First-principles data

clean TiN(100) surface, C atom (in C4H10N; bonded to 3 H and C; one of 2 alike) of the adsorbed product of the step SiH2(NEt2)2 → SiH2(NEt2)* + NEt2*, θ = 0.86 nm⁻² by r2SCAN on r2SCAN+rVV10 geometries (remark: the program warned about the relaxation's electronic state; the product may have lower forms) => Bader effective charge of carbon in the ground state 0.07 e, CLS_max − CLS_min for C 1s over like atoms (initial state) 0.09 eV
bare cubic TaN(100), distorted, C atom (bonded to H, 2 C and Ru; one of 6 alike) of intact adsorbed Ru(EtCp)2, coverage 0.65 per nm² by r2SCAN on r2SCAN+rVV10 geometries (remark: the thin slab distorts; the surface is metastable, as it has a lower form; a lower magnetic state wasn't used; partly dissociated, with a bond stretched by over 18%; a bond of the surface opens; a charge-transfer final state, so the main line may lie higher) => Bader charge on core-ionised C, counting the hole's positive charge -1.26 e, Bader electrons gained by the adsorbate upon core-hole creation (overestimates the charge transfer) 0.72
clean (010) surface of β-Ga2O3, C atom (in C2H6Al; bonded to 3 H and Al, and to Ga of the surface) of reacted AlMe3 (split into C2H6Al (on Ga and O) and CH3 (on Ga)), θ = 0.73 nm⁻² by r2SCAN on r2SCAN+rVV10 geometries (remark: the surface is metastable, as it has a lower form; other products may be lower) => Bader effective charge of carbon in the ground state -0.85 e, Bader charge on core-ionised C, counting the hole's positive charge -1.43 e, Bader electrons gained by the adsorbate upon core-hole creation (overestimates the charge transfer) 0.29
(101) surface of α-cristobalite SiO2 with a single-silanol density of 4.9 nm⁻², C atom (in C6H18N3Zr; bonded to 3 H and N; one of 2 alike) of the adsorbed product of the step O-Zr(NEtMe)3* + NH3 → O-Zr(NH2)(NEtMe)2* + HNEtMe (earlier: Zr(NEtMe)4 binds at O-H and loses NEtMe as HNEtMe), θ = 0.61 nm⁻² by r2SCAN on r2SCAN+rVV10 geometries (remark: the product may have lower forms) => Bader effective charge of carbon in the ground state 0.44 e, Bader charge on core-ionised C, counting the hole's positive charge -0.73 e, Bader electrons gained by the adsorbate upon core-hole creation (overestimates the charge transfer) 0.10, CLS_max − CLS_min for C 1s over like atoms (initial state) 0.34 eV
CoSi2(111) (bare, Si-Co-Si termination), C atom (in CH3; bonded to 3 H, and to Si and Co of the surface) of reacted InMe3 (split into CH3In (on Co and Si), CH3 (on Co and Si) and CH3 (on Si)), θ = 0.91 nm⁻² by r2SCAN on r2SCAN+rVV10 geometries (remark: other products may be lower) => Bader effective charge of carbon in the ground state -0.78 e, Bader charge on core-ionised C, counting the hole's positive charge -1.39 e, Bader electrons gained by the adsorbate upon core-hole creation (overestimates the charge transfer) 0.54
hydroxylated α-Al2O3(0001), with 15.3 bridging OH per nm², C atom (in C4H13AlNO; bonded to 2 H, N and C) of the adsorbed product of the step O-AlH2(NEtMe2)* + H2O → O-AlH(OH)(NEtMe2)* + H2 (earlier: AlH3(NEtMe2) binds at O-H and loses H as H2), coverage 0.73 per nm² by r2SCAN on r2SCAN+rVV10 geometries (remark: the product may have lower forms) => Bader effective charge of carbon in the ground state 0.37 e, Bader charge on core-ionised C, counting the hole's positive charge -0.78 e, Bader electrons gained by the adsorbate upon core-hole creation (overestimates the charge transfer) 0.09
clean (-111)-oriented monoclinic ZrO2 surface, C atom (in C2H5; bonded to 2 H and C, and to Zr of the surface; C-C 1.53 Å, C-surface Zr 2.39 Å) of the adsorbed product of the step ZnEt* → Zn* + Et* (earlier: ZnEt2 dissociates at its bond to Et), θ = 0.75 nm⁻² by r2SCAN on r2SCAN+rVV10 geometries (remark: the product may have lower forms) => Bader effective charge of carbon in the ground state -0.42 e, Bader charge on core-ionised C, counting the hole's positive charge -1.19 e, Bader electrons gained by the adsorbate upon core-hole creation (overestimates the charge transfer) 0.31
bare GaN(10-10), C atom (bonded to H and 2 C, and to Ga of the surface) of intact adsorbed Pt(MeCp)Me3, coverage 1.01 per nm² by r2SCAN on r2SCAN+rVV10 geometries (remark: partly dissociated, with a bond stretched by over 18%; at best metastable, as a reacted form is lower) => Bader effective charge of carbon in the ground state -0.25 e, Bader charge on core-ionised C, counting the hole's positive charge -1.26 e, Bader electrons gained by the adsorbate upon core-hole creation (overestimates the charge transfer) 0.29
4H-CSi, hydrogen-scandium pair (H_i–Sc_Si), 4H structure, charge state 0, at the silicon site coordinated by 4 carbon atoms at 1.88 to 1.89 Å by r²SCAN => C Bader charge (one atom, 0.5 Å from the defect center) -2.19 e, Si Bader charge (one atom, 2.0 Å from the defect center) 2.73 e, q_Bader(Si) averaged over 2 atoms 2.1 Å from the defect center 2.73 e, C Bader charge (one atom, 3.0 Å from the defect center) -2.73 e, mean Bader charge on the 2 C atoms in the lower-valued of 2 groups at 3.1 Å from the defect centre -2.73 e, mean net Bader charge of 3 carbon atoms located 3.1 Å from the center of the defect (algebraically higher of 2 site types there) -2.62 e
(-111) face of monoclinic-phase HfO2 hydroxylated to 2.3 terminal and 2.3 bridging OH nm⁻² with 2.3 coadsorbed H2O nm⁻², C atom (bonded to 2 H, C and S) of intact adsorbed EtSH, θ = 0.76 nm⁻² by r2SCAN on r2SCAN+rVV10 geometries => Bader effective charge of carbon in the ground state -0.09 e, Bader charge on core-ionised C, counting the hole's positive charge -1.08 e, Bader electrons gained by the adsorbate upon core-hole creation (overestimates the charge transfer) 0.15
half-monolayer (2×1) phase of O in triply coordinated sites on Mo(110), C atom (in C3H8N; bonded to 3 H and C) of reacted Zr(NEtMe)4 (split into C9H24N3Zr (on Mo and O) and C3H8N (on Mo)), θ = 0.55 nm⁻² by r2SCAN on r2SCAN+rVV10 geometries (remark: other products may be lower) => Bader effective charge of carbon in the ground state 0.07 e, Bader charge on core-ionised C, counting the hole's positive charge -1.09 e, Bader electrons gained by the adsorbate upon core-hole creation (overestimates the charge transfer) 0.42
clean Al(111), C atom (in CO; bonded to O, and to 3 Al of the surface) of the adsorbed product of the step Co(C5H5)(CO)* → Co(C5H5)* + CO* (earlier: CoCp(CO)2 dissociates at its bond to CO), θ = 0.91 nm⁻² by r2SCAN on r2SCAN+rVV10 geometries (remark: the product may have lower forms) => Bader effective charge of carbon in the ground state -0.38 e, Bader charge on core-ionised C, counting the hole's positive charge -0.88 e, Bader electrons gained by the adsorbate upon core-hole creation (overestimates the charge transfer) 1.00